{"formula": "H/Ge(100)-(2×1) (1 ML, one H per dimer atom)", "case": "Mo atom (in ClMoO2; bonded to 2 O and Cl, and to Ge of the surface) of the adsorbed product of the step Ge-H* + MoO2Cl2 → Ge-MoO2Cl* + HCl, θ = 0.78 nm⁻²", "xc": "r²SCAN on r²SCAN+rVV10 geometries", "remark": "the product may have lower forms", "Bader charge of Mo (ground state) [e]": 2.07}
{"formula": "elementary step BHOC(CH₃)(CHC(CH₃)(O))* → BOC(CH₃)(CHC(CH₃)(O))* + H* over the Mo(110) slab", "xc": "harmonic transition-state theory on RPBE//rev-vdW-DF2", "log10 of the forward rate constant in s⁻¹ (200 °C)": 10.9, "log10 of the forward rate constant in s⁻¹ (300 °C)": 11.4, "log10 of the forward rate constant in s⁻¹ (400 °C)": 11.7, "log10 of the backward rate constant in s⁻¹ (300 °C, per site at unit coverages)": 11.2}
{"formula": "a-Si₃N₄ surface bearing 4.3 NH₂ groups and 4.3 NH groups per nm²", "case": "(tert-butyl)phosphine adsorbed, 1.16 nm² slab cell, gas phase at 10 Pa", "xc": "transition-state theory on rev-vdW-DF2//r²SCAN+rVV10", "remark": "not checked against measurements; one patch of a glass that a learned potential made; the slab has a lower form", "log10 of the equilibrium fractional coverage by the intact molecule, ignoring reactions (250 °C)": -8.4}
{"formula": "AlN (wurtzite), Yb content 25% of cation sites", "case": "zero pressure, one Al₃₆Yb₁₂N₄₈ SQS", "xc": "r²SCAN+rVV10", "density [g/cm³]": 5.478, "effective polar phonon frequency (perpendicular to c) [cm-1]": 593, "effective polar phonon frequency (along c) [cm-1]": 499}